First-principles data

Compound & Theory & Remark & Result & experiment \\
\hline
c-BP & r2SCAN meta-GGA & of the electrons alone, at long wavelengths & refractive index 2.95 & refractive index 3.32 (at 488 nm, 298 K, Brewster angle) \\
B2 TlCl & B3LYP & of the electrons alone, at long wavelengths & refractive index 2.05; birefringence 0.000 & refractive index 2.247 (at 589 nm, 298 K) \\